First-principles data

At the DFT-r2SCAN level, monoclinic CaCH2O3Cl in C2/m, #12 (under biaxial strain of -1% in the (001) plane) shows a maximum distance from Ca to its first-shell neighbors of 2.483 angstrom and a perpendicular strain ε⊥ along the (001) normal of 0.815 %.

According to DFT-PBE, post-perovskite CaIrO3 (under biaxial strain of +0.5% in the (001) plane) has a maximum distance from Ca to its first-shell neighbors of 2.534 angstrom and a perpendicular strain ε⊥ along the (001) normal of -0.282 %.